Calculated properties

| Compound | Case | Functional | Remark | Result |
|---|---|---|---|---|
| gaseous WF2(OH)⁺ | singlet, cation of: difluoro(hydroxo)tungsten | ωB97X-D3(BJ) | a ground state's spin is unsure | center-to-ligand W-F separation 1.790 angstrom; d(W–O) 1.760 angstrom; ∠F–W–F 119 degrees; θ(F–W–O) 120 degrees |
| exchange reaction WF$_6$(g) + SiH(CH$_3$)$_3$(g) → WHF$_5$(g) + SiF(CH$_3$)$_3$(g) | - | ωB97X-D3(BJ) | - | reacting W-F bond length in reactant 1 1.84 angstrom; W–F Mayer bond order in the first reactant (reacting bond) 1.09; Hirshfeld charge of W in the first reactant 0.99 e; internuclear distance of the reacting Si–H bond in the second reactant 1.49 angstrom; Mayer bond order of the second reactant's reacting silicon–hydrogen bond 0.94; Hirshfeld charge of the silicon atom in the second reactant 0.36 e |
| gas-phase reaction WF6 + Si(OCH3)(OSiH3)3 → W(OSi(OSiH3)3)F5 + CH3F | second reactant: a molecular model of a methoxy group; surface modeled: silica | ωB97X-D3(BJ) | - | reacting W-F bond length in reactant 1 1.84 angstrom; W–F Mayer bond order in the first reactant (reacting bond) 1.09; Hirshfeld charge of W in the first reactant 0.99 e; internuclear distance of the reacting C–O bond in the second reactant 1.42 angstrom; Mayer bond order of the second reactant's reacting carbon–oxygen bond 0.87; Hirshfeld charge of the carbon atom in the second reactant -0.02 e |
| post-reaction complex of the abstraction WF$_6$ + CH$_3$ → WF$_5$ + CH$_3$F in the gas phase | total electron spin 1/2 | ωB97X-D3(BJ) | - | W-F internuclear distance for the bond broken in going from reactants to products 2.25 angstrom; Mayer bond order of the W–F bond broken in the reaction 0.24; C–F distance (bond formed in the reaction) 1.44 angstrom; MBO(C–F) for the bond formed during the reaction 0.73 |